{"formula": "tetragonal NaCuCdSiSe₄", "sg": "I4̄", "xc": "r2SCAN+rVV10", "volume [Å³ per atom]": 24.3}
{"formula": "triclinic Ba₃ZnV₄(PO₄)₈", "sg": "P1", "xc": "r2SCAN+U", "crystallographic density Dx [g/cc]": 3.69, "energy above the convex hull of competing phases [meV atom⁻¹]": 27}
{"formula": "triclinic Lu₈Al₇SbO₂₄", "sg": "P1̄", "xc": "r2SCAN meta-GGA", "modulus of rigidity [GPa]": 94, "Young modulus [GPa]": 245}
{"formula": "monoclinic KSrRh₃PtBi₄", "sg": "Pm", "xc": "r2SCAN+rVV10", "net magnetization [Bohr magnetons per atom]": 0.00}
{"formula": "Ti4Al2Bi", "sg": "P4/nmm", "xc": "r2SCAN meta-GGA", "crystallographic density Dx [g/cc]": 6.02, "atomization energy per atom [eV atom⁻¹]": 4.37, "total density of states (TDOS) at EF [per eV per atom]": 0.663}
{"formula": "triclinic Ag₈Mn₇PoF₄₈", "sg": "P1", "xc": "r2SCAN meta-GGA", "volume [Å³ per atom]": 13.1}
{"formula": "Li4TeO5", "sg": "P-1", "case": "(11-1) surface", "xc": "r2SCAN meta-GGA", "surface energy σ [J/m^2]": 0.78}
{"formula": "tetragonal SnS₂", "sg": "I4̄2d", "case": "(110) face", "xc": "r2SCAN+rVV10", "surface energy σ [J/m^2]": 0.48}
{"formula": "orthorhombic LiPt₅Cu₃", "sg": "Pmmm", "xc": "r2SCAN meta-GGA", "modulus of rigidity [GPa]": 64, "Young modulus [GPa]": 174}
{"formula": "Ir5Pd2", "sg": "R-3m", "xc": "r2SCAN meta-GGA", "modulus of rigidity [GPa]": 149, "Young modulus [GPa]": 385}
{"formula": "orthorhombic LaTi₃TaN₅", "sg": "Pmmn", "xc": "DFT (PBEsol)", "volume [Å³ per atom]": 11.1}
{"formula": "triclinic Zn₃AsTe₂", "sg": "P1", "xc": "r2SCAN+rVV10", "modulus of rigidity [GPa]": 27, "Young modulus [GPa]": 69}